## RuCoSi2, film, in (001) orientation,, thickness ≈ 9 Å
PBEsol results
WF: 4.57 eV

## La2Si3O9 (#176), neutral oxygen interstitial, 28-atom host supercell, chemical potentials taken from the elemental phases
SevenNet-0+D3(BJ) (machine-learned potential) results
E_form: 1.42 eV